Task: estimate the r²SCAN result for rhombohedral Pb2Hg3S4Se (R3m, #160).
Answer: density 6.707 g/cm³, mean distance to the nearest neighbour 2.657 Å, lattice constant a 4.266 Å, lattice constant c 57.66 Å and mean distance from the Hg site to its 4 nearest neighbours 2.605 Å

Q: What does GGA-PBEsol give for tetragonal VAu6Ni (P4/mmm, #123)?
A: The density is 16.55 g/cm³, the mean distance to the nearest neighbour is 2.822 Å, the lattice constant a is 4.005 Å, the lattice constant c is 8.076 Å and the mean distance from the Ni site to its 12 nearest neighbours is 2.823 Å.

Q: What does r²SCAN give for Mo2IrAg2Pt3 (Pmm2)?
A: The density is 15.92 g/cm³, the mean distance to the nearest neighbour is 2.754 Å, the lattice constant a is 2.754 Å, the lattice constant b is 4.552 Å, the lattice constant c is 9.860 Å and the mean distance from the Ag site to its 12 nearest neighbours is 2.798 Å.

Task: estimate the r²SCAN result for tetragonal Sr2Au3AlPb4 (P-4m2, #115).
Answer: density 9.929 g/cm³, mean distance to the nearest neighbour 2.974 Å, lattice constant a 4.663 Å, lattice constant c 12.47 Å and mean distance from the Pb site to its first shell of neighbours 2.894 Å

Q: What does r²SCAN give for Hf4CdGaN2 (P-6m2)?
A: The density is 12.02 g/cm³, the mean distance to the nearest neighbour is 2.415 Å, the lattice constant a is 3.216 Å, the lattice constant c is 14.26 Å and the mean distance from the Cd site to its 12 nearest neighbours is 3.150 Å.

Q: What does GGA-PBEsol give for monoclinic Mn3CoPtNi5 (Pm, #6)?
A: The density is 10.22 g/cm³, the mean distance to the nearest neighbour is 2.472 Å, the lattice constant a is 6.187 Å, the lattice constant b is 2.601 Å, the lattice constant c is 7.414 Å and the β of the conventional cell is 104.1 °.

Task: estimate the r²SCAN result for tetragonal PbMg4Se2Te3 (I-4m2, #119).
Answer: density 4.282 g/cm³, mean distance to the nearest neighbour 2.716 Å, lattice constant a 4.480 Å, lattice constant c 32.66 Å and mean distance from the Mg site to its 4 nearest neighbours 2.698 Å

Task: estimate the r²SCAN result for Au5InF8 (R-3m).
Answer: density 9.335 g/cm³, mean distance to the nearest neighbour 2.156 Å, lattice constant c 22.25 Å and mean distance from the Au site to its first shell of neighbours 2.535 Å